Q: What does PBE give for LiCu2P2 (#139) (+2.4% axial strain in the [001] direction)?
A: The calculated band gap is 0.00 eV.

Q: What does r2SCAN give for ordered Hf0.25Ti0.75Si (#47) (under biaxial strain of +4.5% in the (001) plane)?
A: The longest distance from Hf to its first shell of neighbours is 2.960 Å and the strain normal to the (001) plane is -3.934 %.